N12 gives a (110)-oriented Ru3B surface (Cmcm, orthorhombic) (slab thickness = 13.3 Å) a work function of 4.1 eV. PBEsol predicts that a (010) slab of VMoO5 (vanadyl molybdate) (Cm, monoclinic) (slab thickness = 9.3 Å) has a surface energy of 0.8 J/m².